- beta-Si$_{3}$N$_{4}$, magnesium–silicon complex (Mg$_{Si}$–Si$_{N}$), lowest-energy configuration for each charge state: DD-r2SCAN (remark: not checked against measurements) lowest principal elastic dipole moment at charge +3 and E$_{F}$ = E$_{v}$ (positive sign: defect expands the lattice) -13.8 eV, middle of the three eigenvalues of the elastic dipole P, charge state q = +3, Fermi level pinned at the VBM, P > 0 for expansion 1.1 eV, largest elastic dipole eigenvalue at charge +3, Fermi energy at the valence-band maximum (positive if the lattice expands) 16.6 eV
- c-BAs, arsenic–vacancy complex (As$_{B}$–V$_{B}$), lowest-energy configuration for each charge state: HSE06 (remark: the spin is unsure; not checked against measurements) lowest principal elastic dipole moment at charge +1 and E$_{F}$ = E$_{v}$ (positive sign: defect expands the lattice) 9.9 eV, middle of the three eigenvalues of the elastic dipole P, charge state q = +1, Fermi level pinned at the VBM, P > 0 for expansion 10.3 eV, largest elastic dipole eigenvalue at charge +1, Fermi energy at the valence-band maximum (positive if the lattice expands) 18.4 eV
- zircon-type HfSiO$_{4}$, silicon–titanium complex (Si$_{Hf}$–Ti$_{Hf}$), lowest-energy configuration for each charge state: DD-r2SCAN (remark: the supercell may bias an open shell's anisotropy; not checked against measurements) lowest principal elastic dipole moment at charge -1 and E$_{F}$ = E$_{v}$ (positive sign: defect expands the lattice) -25.4 eV, middle of the three eigenvalues of the elastic dipole P, charge state q = -1, Fermi level pinned at the VBM, P > 0 for expansion -18.1 eV, largest elastic dipole eigenvalue at charge -1, Fermi energy at the valence-band maximum (positive if the lattice expands) 4.8 eV
- cubic CdTe, tungsten dopant on a cadmium site, lowest-energy configuration for each charge state: DD-r2SCAN (remark: not checked against measurements) lowest principal elastic dipole moment at charge +1 and E$_{F}$ = E$_{v}$ (positive sign: defect expands the lattice) -1.8 eV, middle of the three eigenvalues of the elastic dipole P, charge state q = +1, Fermi level pinned at the VBM, P > 0 for expansion -1.8 eV, largest elastic dipole eigenvalue at charge +1, Fermi energy at the valence-band maximum (positive if the lattice expands) 1.5 eV